aluminium (Al) (Fm-3m), cleavage fracture on a (111) plane decorated with Rh_Al substitutional defects, 1 Rh per 4 primitive in-plane unit cells (planar density 3.63 × 10¹⁴ cm⁻²), electrically neutral cell, fracture plane between layers initially 2.30 Å apart / PBEsol on rescaled r²SCAN geometries (remark: not checked against measurements) / relaxed work of separation W_sep (both surfaces combined) 2.06 J/m²
surface reaction MoI₄* + SiI₃* ⟶ MoI₃* + SiI₄* on the Si-terminated tetragonal MoSi₂(112) slab / harmonic transition-state theory on RPBE//rev-vdW-DF2 (remark: an adsorbate has partly split; close to its periodic image, so may depend on the cell's size; only an estimate, as no saddle converged) / common logarithm of the rate constant of the back reaction in s⁻¹ per site, at 300 °C and unit coverages -9.6
wurtzite GaN (P63mc), Cr on Ga's site, charge 0, spin 3/2, about C1 symmetry, nucleus: N with 3 Ga at 1.95 Å and 1 Cr at 1.96 Å, 1.96 Å from the atom with the most spin / HSE06 / ¹⁴N Fermi contact hyperfine constant -4.01 MHz / ¹⁴N anisotropic hyperfine constant b (A∥ = a + 2b) -0.76 MHz / CQ(¹⁴N) -0.32 MHz / ηQ 0.55 / Voronoi atomic spin population ρ -0.002 electrons / integrated s spin density inside the atomic PAW sphere -0.005 electrons
slab model of the monoclinic Hf₀.₅Zr₀.₅O₂ (010) surface (P21/c, free-standing, 7 cation layers), clean surfaces, Hf and Zr occupying alternate lattice planes / r²SCAN+rVV10 (remark: not checked against measurements) / vertical distance from cation layer 1 to cation layer 2, counted from the surface and averaged over the upper and lower faces 2.397 Å / vertical distance from cation layer 2 to cation layer 3, counted from the surface and averaged over the upper and lower faces 2.644 Å / vertical distance from cation layer 3 to cation layer 4, counted from the surface and averaged over the upper and lower faces 2.596 Å
gas-phase dissociation SbH2(tBu) → SbH2 + tBu / r²SCAN-D4//ωB97X-D3(BJ) (remark: not checked against measurements) / D_0 1.77 eV
superlattice built from repeated rutile TiO₂/SiO₂ (110) bilayers, 1 and 3 cation planes in turn, stress-free, space group Pmm2 / r²SCAN+rVV10 (remark: not checked against measurements) / average Ti bond length 1.867 Å / minimum Ti bond distance d_min 1.818 Å / Ti-site ECoN 5.6 / largest deviation of Ti from its ideal lattice site 0.17 Å / average Si bond length 1.802 Å / minimum Si bond distance d_min 1.774 Å
cobalt disilicide (CoSi₂) (Fm-3m), fluorite-type structure, in uniaxial strain normal to (100), lateral lattice held / r2SCAN (remark: run without spin, though a magnetic state lies lower at the highest stress; past the first instability in r2SCAN) / lowest phonon frequency at 27% tensile strain (small-supercell wavevectors, translational modes excluded, negative if imaginary) -2.12 THz / lowest phonon frequency at 30% tensile strain (small-supercell wavevectors, translational modes excluded, negative if imaginary) -3.36 THz / lowest phonon frequency at 33% tensile strain (small-supercell wavevectors, translational modes excluded, negative if imaginary) -4.13 THz / lowest phonon frequency at 39% tensile strain (small-supercell wavevectors, translational modes excluded, negative if imaginary) -5.09 THz
SiF* + H* → HF* + Si* on an Si-terminated tetragonal-phase WSi₂(112) slab / RPBE//rev-vdW-DF2 (remark: the surface itself rearranges) / ΔE‡ from the separately adsorbed reactants 1.97 eV
isolated system of one neutral strontium atom and one neutral hafnium atom, lowest-energy electronic solution found, vs. two non-interacting atoms / scalar-relativistic LDA (remark: not checked against measurements) / two-body interaction energy at 0.8 Å separation 561.3 eV / two-body interaction energy at 0.9 Å separation 347.3 eV / two-body interaction energy at 1 Å separation 219.3 eV
monoclinic Hf₀.₅Zr₀.₅O₂, space group P21/c, with Ti substituted on 6.25% of the cation sublattice, lattice-matched to the polar phase's (001) plane under -3% biaxial strain, own minimum-energy orientation, cation disorder from a single Hf₁₅Zr₁₅Ti₂O₆₄ SQS / LDA (remark: not checked against measurements) / mean static relative permittivity at constant strain 18.3 / clamped out-of-plane static dielectric constant with the long axis normal to the film and the 2-fold axis in-plane 15.4 / mean optical dielectric constant 5.34 / smallest eigenvalue of the static εr tensor at zero strain change 15.2 / intermediate principal static κ at fixed strain 19.3 / maximum principal value of the clamped static dielectric tensor (constant strain) 20.6
aqueous species MoCl₂(OH)₃(H₂O)⁻, octahedral coordination, spin triplet / B3LYP-D4/C-PCM with 12 explicit outer waters / average first-shell Mo–Cl distance 2.467 Å / average Mo–OH bond length 1.952 Å / average Mo–Ow bond distance 2.315 Å / number of solute–H···OH₂ hydrogen bonds to the outer waters 4 / H-bond count with outer waters (solute as acceptor) 6
third intermediate in the aqueous cleavage of the Si-O bond of SiF3-OSi(OH)F2 (a cluster model of SiO2) by HF with H3O⁺, 3 further explicit waters, etchant at 1 mol/L, its parts already together, associative path; at this point: adduct / B3LYP-D4/C-PCM / Si–O distance to the leaving group 2.020 Å
ZnO:Sr (P63mc, [Sr] = 2.6×10²¹ cm⁻³, 6.25% of Zn sites), neutral dopants in a periodic supercell, undoped r2SCAN lattice parameters, without SOC / LAK on r²SCAN geometries (remark: the same calculation in HSE06 missed its lab check) / computed Eg(doped) − Eg(undoped), taken between host-like band edges 0.106 eV
the gas-phase reaction HN(CH3)2 + SiCl(OSiH3)3 → HCl + Si(OSiH3)3(N(CH3)2), second reactant: a molecular model of a chloride; surface modeled: silica / transition-state theory with Eckart tunneling on PW6B95-D3(BJ)//ωB97X-D3(BJ) (remark: not checked against measurements; overstated, as the saddle lies below the reactants) / common logarithm of the high-pressure limiting rate coefficient in cm³ molecule⁻¹ s⁻¹ at 100 °C -18.4 / common logarithm of the high-pressure limiting rate coefficient in cm³ molecule⁻¹ s⁻¹ at 200 °C -18.0 / common logarithm of the high-pressure limiting rate coefficient in cm³ molecule⁻¹ s⁻¹ at 300 °C -17.8 / common logarithm of the high-pressure limiting rate coefficient in cm³ molecule⁻¹ s⁻¹ at 400 °C -17.5
fluorite calcium difluoride, O at the F position adjacent to a F vacancy (OF–VF), charge 0, C2v symmetry, local vibrational mode: the 3rd highest of 3 / r2SCAN (remark: may lie within the host's longitudinal optical band) / mode kinetic energy fraction on the defect O 0.34 / fraction of the mode's kinetic energy on a Ca atom 2.21 Å from the defect's O atom (larger fraction of 2 such atoms) 0.04 / mode KE fraction on one Ca at 2.21 Å from defect O (lower of 2 values) 0.04 / fraction of the mode's kinetic energy on a Ca atom 2.28 Å from the defect's O atom 0.02 / displacement angle θ relative to ⟨100⟩ (defect O) 20 deg
clean (111) facet of Cu, (cyclopentadienyl)tris(dimethylamido)hafnium adsorbed on a full inhibitor layer of ethanol (bound by EtOH → C2H5O* + ½ H2; 4.7 per nm²), less one molecule per cell,, 1.48 nm² surface unit cell / transition-state theory on optB88-vdW//r²SCAN+rVV10 (remark: not checked against measurements; the inhibitors move aside, over an unknown barrier; with estimated vibrations) / Arrhenius activation energy for molecular desorption (250 °C) 0.92 eV / base-10 logarithm of the rate constant for desorption of the intact molecule in s⁻¹ at 150 °C 8.1 / base-10 logarithm of the rate constant for desorption of the intact molecule in s⁻¹ at 250 °C 10.2 / base-10 logarithm of the rate constant for desorption of the intact molecule in s⁻¹ at 350 °C 11.7
an O vacancy near the interface of amorphous SiO2 on amorphous InGaZnO4 (model 2), 4.4 Å into the amorphous SiO2 from interface 1, at a site bonded to 2 Si, Fermi level at the VBM of amorphous InGaZnO4, against O2 molecules / HISS (remark: one site in one model; not checked against measurements) / formation energy (q = +1) 4.34 eV / formation energy (q = 0) 6.32 eV
gas-phase dissociation RhMe(CO)3⁺ → Rh(CO)3 + CH3⁺ / ωB97M-V//ωB97X-D3(BJ) (remark: not checked against measurements) / dissociation energy at 0 K 4.10 eV
gas-phase reaction Rh(acnac)3 + NH3 → Rh(NH2)(acnac)2 + Hacnac, acnac: 4-methylamino-3-penten-2-onato / PBE0-D3(BJ) / modulus of the imaginary harmonic frequency of the transition structure 609 1/cm / dTS(N-H), breaking bond 1.422 Å / dTS(Rh-N), breaking bond 3.655 Å / d(N-H) of the forming bond in the transition state 1.174 Å / d(Rh-N) of the forming bond in the transition state 2.023 Å
(001)-(2×1) surface of Si₀.₇₅Ge₀.₂₅ strained to silicon (−1.0%), hydrogen-terminated away from the reaction site, reaction SiH2Cl2(g) → SiH2Cl* + Cl* (dissociative adsorption) at the two atoms of one dimer (bare Ge and bare Ge), surface cell area 2.36 nm² / transition-state theory on HSE06-D3(BJ)//r²SCAN+rVV10 (remark: r2SCAN+rVV10 missed its lab check on barriers; one random arrangement of the alloy) / log k (base 10, s⁻¹) referenced to the adsorbed state, T = 800 °C 10.3 / log k (base 10, s⁻¹) referenced to the adsorbed state, T = 1000 °C 10.5
In₄AsP₃ (P-43m), C at the P position (CP), alloy with an ordered atomic arrangement / DD-RSH-CAM + a hydrogenic model with r²SCAN's band mass (remark: this method missed its lab check) / E(0/-1) - E_VBM 0.04 eV / E_CBM - E(0/-1) 1.14 eV
β-Si3N4 (P63/m), O on N's site next to interstitial O, charge -3, on the N site with 3 Si at 1.73 to 1.74 Å, atom: O with 2 Si at 1.73 to 1.76 Å, part of the defect / HSE06 ΔSCF on r²SCAN geometries (remark: such values missed their lab check) / O 1s BE shift referenced to the oxygen-on-nitrogen defect with charge +1 -6.57 eV
Si4O5N2 on Si(001), O atom (bonded to 2 Si at 1.62 to 1.63 Å with an angle of 125°; 5.4 Å into the amorphous Si4O5N2 from the interface) in a stack / PBEsol ΔSCF on HSE06 geometries (remark: atoms' shifts narrowly missed their lab check; one small model of the interface) / O 1s core-electron binding energy shift (ΔCEBE), with the a-Si₄O₅N₂ interior average set to zero -0.08 eV / initial-state (IS) term of the O 1s core-level shift (CLS) with the mean line inside the amorphous Si₄O₅N₂ taken as zero -0.11 eV / final-state screening component of the O 1s XPS shift from the mean line in the bulk-like region of the amorphous Si₄O₅N₂ 0.03 eV
the Au-rich antiphase boundary on (1 1 1) with displacement vector 1/2[1 0 0] in fluorite AuAl2 / RPBE (remark: not checked against measurements) / areal energy of the APB, μ_Al equal to the energy per atom of elemental Al 0.680 J/m²